Q: What does r²SCAN give for SrCa3Pd4 in P4/mmm?
A: The formation energy is -0.6 eV atom⁻¹.

Task: estimate the PBEsol result for the (10-11) face of V7W6 in R-3m (4.2 Å slab).
Answer: mean density of states in a window of roughly ±0.2 eV centred on E_F 1.589 states/eV per atom